Computed values

We ran r2SCAN+D3(BJ) on the Au<sub>2</sub>Rb<sub>4</sub>O (010) surface [C2/m, No. 12] (thickness t = 4.3 Å) and found that its conduction band minimum below the vacuum level is 0.79 eV. We ran HSE06 on the NiNbZrP (010) surface [P2<sub>1</sub>/m, No. 11] (thickness t = 3.6 Å) (remark: doubtful: it includes the strain energy of another functional's geometry) and found that its surface formation energy is 2.33 J/m2. We ran M06-2X on copper-site boron in copper metasilicate [Pmma, No. 51] (1 of 8 replaced) (remark: not the ground state) and found that its total spin magnetic moment of the cell is 6 Bohr magnetons and its maximum local spin moment is 0.847 Bohr magnetons. When the Bi<sub>2</sub>CuCs<sub>5</sub> (10-10) surface [R-3m, No. 166] (thickness t = 5.6 Å) is calculated with HSEsol (remark: doubtful: the gap is so narrow that the bands may be crossed or inverted), the calculated energy gap is 0.09 eV. We ran LDA on Cu<sub>3</sub>CaSi<sub>4</sub>O<sub>12</sub> [Im-3, No. 204] (remark: doubtful: it includes the strain energy of another functional's geometry) and found that its ΔE<sub>f</sub> is -2.43 eV per atom. We ran PBEsol0 on strontium-site indium (5-fold site) in Sn<sub>2</sub>Sr<sub>3</sub>O<sub>7</sub> [Cmcm, No. 63] (1 of 6 replaced) (remark: doubtful) and found that its total spin magnetic moment of the cell is 0.000 Bohr magnetons and its maximum local spin moment is 0.000 Bohr magnetons. When the Al<sub>3</sub>Rh<sub>2</sub>Fe (110) surface [P4/mmm, No. 123] (thickness t = 8.3 Å) is calculated with HSE06, the total magnetic moment per atom is 0.41 Bohr magnetons per atom. When tin-site cobalt in kesterite-type copper zinc tin sulfide (1 of 5 replaced) is calculated with r²SCAN, the lattice parameter a is 5.375 angstrom, the unit cell dimension c is 10.77 angstrom, the average bond length at the dopant site (4 nearest neighbors) is 2.255 angstrom and the volumetric strain based on volume per atom is -1.894 %. We ran PBEsol on In<sub>5</sub>NP<sub>4</sub> [R3m, No. 160] and found that its K<sub>0</sub> is 72 GPa. When the Au<sub>2</sub>PdMg<sub>4</sub> (0001) surface [R-3m, No. 166] (thickness t = 21.9 Å) is calculated with PBEsol, the surface formation energy is 0.87 J/m2. We ran HSE06 on the (111) surface of PaO2 [Fm-3m] (12.5 Å film) (remark: doubtful: it includes the strain energy of another functional's geometry) and found that its surface formation energy is 1.05 J/m2. We ran LDA on Cu<sub>3</sub>CaO<sub>4</sub> [Cmmm, No. 65] (remark: doubtful: it includes the strain energy of another functional's geometry) and found that its ΔE<sub>f</sub> is -1.41 eV per atom. When Bi<sub>2</sub>Sb<sub>2</sub>Ga<sub>2</sub>Te<sub>9</sub> [C2/m, No. 12] is calculated with rVV10, the average DOS within approximately ±0.4 eV of the Fermi level is 0.346 states/eV per atom. We ran HSE06 on a neutral Lu vacancy (site 1 of 4) in Ca3Lu4O9 [R3] (32-atom cell) and found that its calculated widest gap in the density of states around E<sub>F</sub> is 4.556 eV, its calculated E<sub>gap</sub> (HOMO-LUMO) is 0.189 eV, its total spin magnetic moment of the cell is 3 Bohr magnetons and its maximum local spin moment is 0.597 Bohr magnetons. When Sn<sub>2</sub>CdBeAs<sub>4</sub> [I-4, No. 82] is calculated with HSE06, the calculated widest gap in the density of states around E<sub>F</sub> is 0.817 eV and the calculated E<sub>gap</sub> (HOMO-LUMO) is 0.817 eV. We ran HSEsol on ZrSc<sub>2</sub>N<sub>2</sub> [R-3m, No. 166] and found that its calculated energy gap is 0.00 eV. When the VNb<sub>4</sub>C<sub>5</sub> (110) surface [C2/m, No. 12] (thickness t = 8.8 Å) is calculated with PBEsol, the surface formation energy is 3.40 J/m2. We ran SevenNet-0 (machine-learned potential) on In5GaPAs5 [Cm] and found that its K<sub>0</sub> is 46 GPa. When the Zn<sub>2</sub>Pd<sub>5</sub>Si (100) surface [Pbam, No. 55] (thickness t = 13.4 Å) is calculated with r2SCAN+D3(BJ), the average DOS within approximately ±0.2 eV of the Fermi level is 0.301 states/eV per atom. We ran PBEsol on a neutral titanium vacancy (10-fold site) in Co<sub>5</sub>Ti<sub>3</sub> [Pbam, No. 55] (calculated in a cell of 32 atoms) (remark: doubtful: two programs disagree under PBEsol) and found that its total spin magnetic moment of the cell is 5.037 Bohr magnetons. When the GaIr<sub>2</sub>Ta (100) surface [I4/mmm, No. 139] (thickness t = 6.0 Å) is calculated with rMS-RPBEl (remark: doubtful: the cell isn't fully relaxed), the work function φ is 4.66 eV. We ran optB86b-vdW on neutral antisite copper on the palladium sublattice (site 1 of 7) in BiCuPd<sub>14</sub> [Amm2, No. 38] (supercell size: 32 atoms, reference: pure elements) (remark: doubtful: it includes the strain energy of another functional's geometry) and found that its defect formation energy is -0.20 eV. When the TaHf<sub>2</sub>Ge<sub>6</sub> (001) surface [C222, No. 21] (thickness t = 13.8 Å) is calculated with r²SCAN, the work function φ is 3.84 eV. We ran PET-OMAD-S (machine-learned potential) on CaPdCuGa [R3m] and found that its VRH shear modulus G is 25.05 GPa, its Young's modulus (Voigt–Reuss–Hill average) is 64.84 GPa, its C11 is 134.7 GPa, its C12 is 62.73 GPa, its C13 is 22.65 GPa and its C33 is 54.48 GPa.